DFT results

Compound & Space group & Functional & Result \\
\hline
Sc2ZnSi2 & P4/mbm & MACE-MPA-0 (machine-learned potential) & single-crystal elastic constant C44 82.47 GPa; Poisson's ratio (Hill) 0.217; aggregate compressional wave velocity V_P 6.441 km/s; polycrystalline transverse sound velocity 3.874 km/s; Debye characteristic temperature from elastic data 493.0 K \\
Ca2PdZnP2 & P-6m2 & MACE-MPA-0 (machine-learned potential) & single-crystal elastic constant C44 24.12 GPa; Poisson's ratio (Hill) 0.293; aggregate compressional wave velocity V_P 4.703 km/s; polycrystalline transverse sound velocity 2.543 km/s; Debye characteristic temperature from elastic data 310.2 K \\
SrIr3Ga2 & No. 191 & DFT (PBEsol) & single-crystal elastic constant C44 82.59 GPa; Poisson's ratio (Hill) 0.295; aggregate compressional wave velocity V_P 4.638 km/s; polycrystalline transverse sound velocity 2.501 km/s; Debye characteristic temperature from elastic data 320.5 K \\
Hf3Te2Se & No. 155 & optB88-vdW & single-crystal elastic constant C44 100.5 GPa; Poisson's ratio (Hill) 0.262; aggregate compressional wave velocity V_P 4.209 km/s; polycrystalline transverse sound velocity 2.391 km/s; Debye characteristic temperature from elastic data 279.6 K \\
ScAlSi & No. 189 & PET-OMAD-S (machine-learned potential) & single-crystal elastic constant C44 61.18 GPa; Poisson's ratio (Hill) 0.272; aggregate compressional wave velocity V_P 7.019 km/s; polycrystalline transverse sound velocity 3.929 km/s; Debye characteristic temperature from elastic data 508.7 K \\
In4GaAsP4 & No. 160 & DFT (PBEsol) & single-crystal elastic constant C44 28.83 GPa; Poisson's ratio (Hill) 0.288; Vickers hardness (empirical model) 4.938 GPa; aggregate compressional wave velocity V_P 4.751 km/s; polycrystalline transverse sound velocity 2.594 km/s; Debye characteristic temperature from elastic data 295.1 K \\
Mg2Zn3Se5 & No. 119 & PET-OMAD-S (machine-learned potential) & single-crystal elastic constant C44 26.99 GPa; Poisson's ratio (Hill) 0.333; aggregate compressional wave velocity V_P 4.298 km/s; polycrystalline transverse sound velocity 2.152 km/s; Debye characteristic temperature from elastic data 249.8 K \\
Ti6CuTe2 & P-62m & PET-OMAD-S (machine-learned potential) & single-crystal elastic constant C44 64.04 GPa; Poisson's ratio (Hill) 0.294; aggregate compressional wave velocity V_P 5.525 km/s; polycrystalline transverse sound velocity 2.982 km/s; Debye characteristic temperature from elastic data 384.6 K \\